Calculated properties

harmonic transition-state theory on r2SCAN+rVV10//rev-vdW-DF2 run on dissociation of Al(C₂H₅)₃* into Al(C₂H₅)₂* and C₂H₅* on the Al-terminated Al₃Ta(110) slab precovered by CH₃ at 7.2 per nm², periodic surface cell of 1.4 square nanometres (remark: the same calculation in rev-vdW-DF2 missed its lab check on clean surfaces' barriers; the layer has a lower arrangement that the search missed; only an estimate, as no saddle converged; may be too fast, as any rise to the separated fragments isn't counted) finished: log10 of the reactive sticking coefficient at 300 °C, neglecting site blocking by the layer = -15.7
harmonic transition-state theory on r2SCAN+rVV10//rev-vdW-DF2 run on reaction AlH3(N(CH3)3)* → AlH2(N(CH3)3)* + H* on Mo(110) precovered with 2.3 (Cp) per nm², periodic surface cell of 1.75 square nanometres (remark: the same calculation in rev-vdW-DF2 missed its lab check on clean surfaces' barriers; may be too fast, as any rise to the separated fragments isn't counted) finished: log10 of the reactive sticking coefficient at 300 °C, neglecting site blocking by the layer = 0.0
harmonic transition-state theory on rev-vdW-DF2 run on reaction NiCp(NO)* → Ni(cyclo[CCHCHCHCH])(NO)* + H* on Ni-terminated δ-Ni2Si(100) (axes b < a < c) precovered with 7.6 H per nm², periodic surface cell of 1.05 square nanometres (remark: this method missed its lab check on clean surfaces' barriers; the barrier may be too high, as the path starts above the reactants' lowest state; the layer rearranges into a higher form than its reference, and a lower one may exist; may be too fast, as any rise to the separated fragments isn't counted) finished: log10 of the reactive sticking coefficient at 300 °C, neglecting site blocking by the layer = 0.0
harmonic transition-state theory on RPBE//rev-vdW-DF2 run on dissociation of adsorbed HCOOH into adsorbed CHOH and O on CH₂CHCH₂-precovered Ir(111) (2.9 CH₂CHCH₂ per nm²), periodic surface cell of 1.03 square nanometres (remark: any barrier to entering the layer is left out) finished: log10 of the reactive sticking coefficient at 300 °C, neglecting site blocking by the layer = -19.3
harmonic transition-state theory on RPBE//rev-vdW-DF2 run on dissociation of adsorbed RhF₆ into adsorbed RhF₅ and F on NH-precovered Rh(111) (6.0 NH per nm²), periodic surface cell of 1.01 square nanometres (remark: the layer rearranges into a higher form than its reference, and a lower one may exist; any barrier to entering the layer is left out; may be too fast, as any rise to the separated fragments isn't counted) finished: log10 of the reactive sticking coefficient at 300 °C, neglecting site blocking by the layer = 0.0
harmonic transition-state theory on optB88-vdW//rev-vdW-DF2 run on the reaction SiH2I2* → SiHI2* + H* on Si-terminated TaSi2(10-12) precovered with 7.9 Br per nm², 1.53 nm² cell (remark: the same calculation in rev-vdW-DF2 missed its lab check on clean surfaces' barriers; the layer has a lower arrangement that the search missed; the surface itself rearranges; the layer rearranges into a higher form than its reference, and a lower one may exist; may include a further rebuilding of the surface; the barrier may be far too high, as the top wasn't joined to the reactant; no saddle, as the path falls straight to the products) finished: log10 of the reactive sticking coefficient at 300 °C, neglecting site blocking by the layer = -20.1
harmonic transition-state theory on optB88-vdW//rev-vdW-DF2 run on reaction Sc(Me-amd)Cp2* → Sc(cyclo[CCHCHCHCH])(Me-amd)(Cp)* + H* on Sc/Si-terminated ScSi(010) (axes c < a < b), Me-amd: N,N'-dimethylacetamidinate (remark: the same calculation in rev-vdW-DF2 missed its lab check on barriers) finished: log10 of the reactive sticking coefficient at 300 °C = 0.0
harmonic transition-state theory on RPBE//rev-vdW-DF2 run on NbCl₅* → NbCl₄* + Cl* on the Si-terminated NbSi₂(10-12) surface with 6.5 CH₃/nm² preadsorbed, periodic surface cell of 1.53 square nanometres (remark: the surface itself rearranges; the layer rearranges into a higher form than its reference, and a lower one may exist; may include a further rebuilding of the surface; getting through the layer probably has a higher barrier; may be too fast, as any rise to the separated fragments isn't counted) finished: log10 of the reactive sticking coefficient at 300 °C, neglecting site blocking by the layer = -34.0
harmonic transition-state theory on RPBE//rev-vdW-DF2 run on the reaction Ti(CH3)2Cp2* → Ti(CH3)2(Cp)* + (Cp)* on Si-terminated C54-TiSi2(111) precovered with 8.8 Cl per nm², 1.82 nm² cell (remark: the barrier may be far too high, as the path may not begin at the reactant's lowest pose; the surface itself rearranges; counts from the reactant's rearranged layer; the top may be too high, as its layer is in a higher form than the reactant's; may include a further rebuilding of the surface; a lower path may have been missed; only an estimate, as no saddle converged; may be too fast, as any rise to the separated fragments isn't counted) finished: log10 of the reactive sticking coefficient at 300 °C, neglecting site blocking by the layer = -33.1
harmonic transition-state theory on optB88-vdW//rev-vdW-DF2 run on reaction RuCp2* → Ru(Cp)* + (Cp)* on Ru(10-15) precovered with 8.9 CO per nm², periodic surface cell of 1.69 square nanometres (remark: the same calculation in rev-vdW-DF2 missed its lab check on clean surfaces' barriers; the saddle has no imaginary mode on a rigid slab; any barrier to entering the layer is left out; may be too fast, as any rise to the separated fragments isn't counted) finished: log10 of the reactive sticking coefficient at 300 °C, neglecting site blocking by the layer = -1.0
harmonic transition-state theory on r2SCAN+rVV10//rev-vdW-DF2 run on the reaction SiH2I2* → SiH2I* + I* on Si-terminated PtSi(011) (axes b < a < c) precovered with 17.7 Pt per nm², 1.58 nm² cell (remark: the same calculation in rev-vdW-DF2 missed its lab check on clean surfaces' barriers; the saddle is mainly another motion than the bond's breaking; further bonds break past the saddle) finished: log10 of the reactive sticking coefficient at 300 °C = 0.0
harmonic transition-state theory on r2SCAN+rVV10//rev-vdW-DF2 run on the reaction Si2H6* → SiH3SiH2* + H* on Co/Si-terminated CoSi(100) precovered with 3.2 Me-amd per nm², 1.56 nm² cell, Me-amd: N,N'-dimethylacetamidinate (remark: the same calculation in rev-vdW-DF2 missed its lab check on clean surfaces' barriers; the layer has a lower arrangement that the search missed; the slab's lower magnetic state isn't used) finished: log10 of the reactive sticking coefficient at 300 °C, neglecting site blocking by the layer = 0.0